Computed values

ZnIn2VO6 (space group P1, #1), N at the O position (N_{O}) (site 3 of 6), 1 out of 18 by HSE => length of lattice vector a 5.223 angstrom, lattice parameter b 5.298 angstrom, lattice parameter c 5.634 angstrom, average distance from the dopant site to its 4 nearest neighbors 2.143 angstrom, lattice volume change on a per-atom basis 0.189 %